formula  symmetry  method  result
CrH2C4PO4  Cmce, No. 64  r2SCAN+rVV10  ΔE_hull 687 meV per atom; E_coh 5.12 eV atom⁻¹; D_calc 2.01 g/cc
La3ScTe6  Pnnm, No. 58  r2SCAN+rVV10  ΔE_hull 0.0 meV per atom; E_coh 4.98 eV atom⁻¹; D_calc 6.29 g/cc; ΔE_f with SOC -1.782 eV atom⁻¹